Computed values

Ca₂BN (space group C2/m) by r2SCAN+rVV10 -> permittivity at 633 nm (ε1) -1.3, permittivity at 633 nm (ε2) 6.8
strontium ruthenium iridium boride (SrRuIrB₂) (space group I-4m2) by DFT-r2SCAN -> permittivity at 633 nm (ε1) 8.0, permittivity at 633 nm (ε2) 8.1
Sc-Ti-Ir compound Sc₃TiIr₄ (space group P4/mmm) by DFT-r2SCAN -> permittivity at 633 nm (ε1) -2.3, permittivity at 633 nm (ε2) 18
copper indium titanium sulfide (CuInTiS₃) (space group Cmcm) by DFT-r2SCAN -> permittivity at 633 nm (ε1) 4.9, permittivity at 633 nm (ε2) 17
zirconium titanium nitride (ZrTi₄N) (space group C2/c) by DFT-r2SCAN -> permittivity at 633 nm (ε1) 0.28, permittivity at 633 nm (ε2) 25
Y2Al3Ge (space group Pmm2) by DFT-r2SCAN -> permittivity at 633 nm (ε1) -3.3, permittivity at 633 nm (ε2) 24
Mg2TiIr5Si2 (space group P4/mbm) by DFT-r2SCAN -> permittivity at 633 nm (ε1) 8.2, permittivity at 633 nm (ε2) 19
La6RuRh2Pt (space group R3) by DFT-r2SCAN -> permittivity at 633 nm (ε1) 2.5, permittivity at 633 nm (ε2) 19
Cr-Zn-Al compound CrZnAl₂ (space group I4/mmm) by DFT-r2SCAN -> permittivity at 633 nm (ε1) 13, permittivity at 633 nm (ε2) 27
Sc-Ta-Fe compound ScTaFe₂ (space group Fm-3m) by DFT-r2SCAN -> permittivity at 633 nm (ε1) 9.0, permittivity at 633 nm (ε2) 24
RhPt3 (space group Cmmm) by DFT-r2SCAN -> permittivity at 633 nm (ε1) -25, permittivity at 633 nm (ε2) 24
Y-Zr compound YZr₁₁ (space group P6/mmm) by DFT-r2SCAN -> permittivity at 633 nm (ε1) -4.0, permittivity at 633 nm (ε2) 25
Ti-Co-Au compound Ti₃Co₂Au (space group P4/mmm) by DFT-r2SCAN -> permittivity at 633 nm (ε1) 2.6, permittivity at 633 nm (ε2) 15
Y₅P₄Se (space group C2/m) by DFT-r2SCAN -> permittivity at 633 nm (ε1) 10, permittivity at 633 nm (ε2) 5.7
PdPtGe4 (space group Pnc2) by DFT-r2SCAN -> permittivity at 633 nm (ε1) 0.80, permittivity at 633 nm (ε2) 23
HfNi2Al5 (space group I4/mmm) by DFT-r2SCAN -> permittivity at 633 nm (ε1) 2.7, permittivity at 633 nm (ε2) 21